Formula  Space group  System  Functional  Surface energy [J/m²]
Fe2Hf3Si4(0 1 0) surface  C2/m  7.8-Å-thick slab  GGA-PBEsol  2.38